crystal	space group	system	functional	remark	result
cobalt distannide	I4/mcm	Sc incorporated on the Co sublattice, 1 in every 8 substituted	AM05	-	average DOS within approximately ±0.4 eV of the Fermi level 0.628 states/eV per atom
barium gold silicide BaAu$_{3}$Si	I4mm	Li incorporated on the Au sublattice (9-fold site), 1 in every 15 substituted	optB88-vdW	doubtful: it includes the strain energy of another functional's geometry	substitutional energy 0.24 eV
titanium palladium indium antimonide Ti$_{2}$Pd$_{2}$InSb	Fdd2	neutral missing Ti atom, 24-atom cell, μ$_{i}$ = μ$_{i}$(pure element)	PET-OMat-S (machine-learned potential)	-	formation energy E$_{f}$ 2.19 eV
LaYNi$_{4}$Ga$_{2}$ intermetallic	P-6m2	-	hybrid DFT (HSE06)	-	average DOS within approximately ±0.4 eV of the Fermi level 0.447 states/eV per atom
A15 trichromium silicide	-	Mn incorporated on the Si sublattice, 1 in every 8 substituted	DFT (PBEsol)	-	substitutional energy 2.05 eV
AsGaIn$_{3}$Sb$_{3}$	R3m	Pb incorporated on the In sublattice (next to 3 As and 1 Sb), 1 in every 12 substituted	hybrid DFT (HSE06)	-	calculated gap between the highest occupied and lowest unoccupied levels 0.000 eV
barium silver telluride BaAg$_{2}$Te$_{2}$	Pnma	(010) surface plane, film thickness 4.6 Å	mBEEF	doubtful: it includes the strain energy of another functional's geometry	E$_{surf}$ 0.30 J/m^2
CaMg$_{14}$Zr intermetallic	P4/mmm	neutral Ca on the Mg site (site 4 of 5), 32-atom cell, μ$_{i}$ = μ$_{i}$(pure element)	r2SCAN+SOC	doubtful: it includes the strain energy of another functional's geometry	formation energy E$_{f}$ 0.31 eV
strontium titanium oxide Sr$_{4}$Ti$_{4}$O$_{11}$	Pmm2	neutral missing Sr atom (site 1 of 4), 38-atom cell, μ$_{i}$ = μ$_{i}$(pure element)	MACE-MPA-0 (machine-learned potential)	doubtful	formation energy E$_{f}$ 2.40 eV
Al$_{3}$As$_{2}$Sb	P1	Ge incorporated on the Al sublattice (site 4 of 6), 1 in every 12 substituted	DFT (PBEsol)	-	calculated gap between the highest occupied and lowest unoccupied levels 0.000 eV
Cd$_{4}$Se$_{6}$Si	Cc	Al incorporated on the Si sublattice, 1 in every 4 substituted	SevenNet-0+D3(BJ) (machine-learned potential)	-	substitutional energy -0.24 eV
TiVAl$_{2}$ intermetallic	P4/mmm	Hf incorporated on the Ti sublattice, 1 in every 9 substituted	DFT (r2SCAN)	-	average DOS within approximately ±0.4 eV of the Fermi level 0.690 states/eV per atom
Sc2Ge	P4/nmm	(100) surface, 10.1 Å film	v2-sregTM	-	calculated VBM–CBM gap 0.00 eV
magnesium cadmium tin oxide MgCdSn$_{2}$O$_{6}$	R3	-	DFT (PBEsol)	-	bulk modulus B 145 GPa
Zr$_{2}$V$_{3}$Pt intermetallic	P6$_{3}$/mmc	neutral Pt on the Zr site, supercell of 36 atoms	hybrid DFT (HSE06)	-	average DOS within approximately ±0.4 eV of the Fermi level 0.629 states/eV per atom
Hg3Zn2Te5	I-4m2	(100) surface, 8.9 Å film	DFT (PBEsol)	-	EA 4.06 eV
CoNiCuAl intermetallic	F-43m	(110) surface plane, film thickness 7.9 Å	DFT (LDA)	doubtful: it includes the strain energy of another functional's geometry	E$_{surf}$ 2.42 J/m^2
barium calcium copper silicide BaCaCu$_{2}$Si$_{2}$	P-3m1	-	SevenNet-l3i5 (machine-learned potential)	-	Hill shear modulus 25.06 GPa; Hill-averaged Young's modulus 66.31 GPa; elastic stiffness c11 105.2 GPa; elastic stiffness c12 51.61 GPa; elastic stiffness c13 46.48 GPa; elastic stiffness c33 73.42 GPa
titanium nickel germanide Ti$_{4}$Ni$_{7}$Ge$_{6}$	Im-3m	Co incorporated on the Ni sublattice (6-fold site), 1 in every 14 substituted	hybrid DFT (HSE06)	doubtful: it includes the strain energy of another functional's geometry	substitutional energy 0.52 eV
alpha-strontium metasilicate	C2/c	Ge incorporated on the O sublattice (site 4 of 5), 1 in every 18 substituted	r2SCAN+D3(BJ)	-	net spin magnetic moment per cell 2 Bohr magnetons; largest local spin magnetic moment μ$_{spin}$ 0.527 Bohr magnetons
FLuS (11-20) surface	R-3m	film thickness 7.8 Å	DFT (PBEsol)	-	EA 3.01 eV
Ti2NbZn3	P4/mmm	-	DFT (r2SCAN)	-	average volume per atom 15.4 Å3/atom
Ag$_{3}$Cu intermetallic	P4/nmm	(100) surface plane, film thickness 4.3 Å	DFT (PBEsol)	doubtful	work function 4.37 eV
rubidium tetrabromoaurate (001) surface	P2$_{1}$/c	film thickness 8.7 Å	DFT (r2SCAN)	-	ionization energy 6.99 eV